First-principles data

r²SCAN run on orthorhombic BaCu2Se2, neutral point defect Vac_Se, Se-rich finished: E_form = 3.1 eV
r²SCAN run on Gd3YO6 [R-3, rhombohedral], neutral point defect Vac_O, O-rich finished: E_form = 6.8 eV
r²SCAN run on KGe2N3 [Cmc2_1, orthorhombic], neutral point defect Vac_N, N-rich finished: E_form = 1.4 eV
r²SCAN run on InNb3O9 [P21], neutral Nb vacancy, Nb-rich finished: E_form = 13.4 eV
r²SCAN run on LaPd2Sb2 [P4/nmm, tetragonal], neutral point defect Vac_Sb, Sb-rich finished: E_form = 1.1 eV
r²SCAN run on Ti2WO6 [P-31m, trigonal], neutral point defect Vac_Ti, Ti-rich finished: E_form = 3.3 eV
r²SCAN run on PrThRh2 [Amm2, orthorhombic], neutral point defect Vac_Pr, Pr-rich finished: E_form = 3.0 eV
r2SCAN+rVV10 run on PbTiO4 [I41md], neutral Ti vacancy, Ti-rich finished: E_form = 13.9 eV
r²SCAN run on chalcopyrite CdSiAs2 [I-42d], neutral Cd vacancy, Cd-rich finished: E_form = 2.3 eV
r2SCAN+rVV10 run on Y2AlTe [Cmcm, orthorhombic], neutral point defect Vac_Al, Al-rich finished: E_form = 2.5 eV
r2SCAN+rVV10 run on Tm2PbTe [I4_1/amd, tetragonal], neutral point defect Vac_Te, Te-rich finished: E_form = 4.5 eV
r2SCAN+rVV10 run on GaAlSb2 [I-42d], neutral Ga vacancy, Ga-rich finished: E_form = 2.7 eV